Task: estimate the hybrid DFT (HSE06) result for the (11-20) surface of RbMg(CO3)F (P-62m) (ending in MgF over Mg2OF2, from the bulk band edges).
Answer: E_vac − E_VBM 6.93 eV

Task: estimate the hybrid DFT (HSE06) result for Cu₂CdGeTeSe₃(110) (#8) (terminated by half a layer of Cd, with Se beneath, from the bulk band edges).
Answer: E_vac − E_VBM 5.49 eV

Q: What does hybrid DFT (HSE06) give for the (11-1) surface of CuAlTeS (Cc) (ending in Te over Al, Te and Al, from the bulk band edges)?
A: The E_vac − E_VBM is 5.81 eV.

Task: estimate the hybrid DFT (HSE06) result for K₂NiO₂(101) (#139) (K-terminated, with O beneath, from the bulk band edges).
Answer: E_vac − E_VBM 4.20 eV